At the r²SCAN+D4 level, Nb2S (P4/nmm) shows a calculated VBM–CBM gap of 0.00 eV.